[optB86b-vdW] single-layer SnS₂ capped with an oppositely oriented PtSe₂ monolayer in the AbC AcB arrangement, atomic planes listed from the bottom, A/B/C for anions, layers strained to share one in-plane unit cell (remark: not checked against measurements): calculated energy gap = 0.49 eV